Calculated properties

Formula & Case & Method & Remark & Classical h⁺ capture barrier (CCD curve crossing, q$_{initial}$ = -1) [eV] \\
\hline
baddeleyite-type HfO$_2$ & Be on the Hf site, net spin 0 μB at charge 0 and 1 μB at charge -1, in a metastable form at charge -1 & DD-r2SCAN & it has rearranged away from the named sites; the same atoms are lower as another defect; one charge is never the lowest (negative U); the carrier changes its orbital on the way; one vibration describes it poorly; the host also self-traps holes; such barriers missed their lab check, and real ones can be far lower & 0.57 \\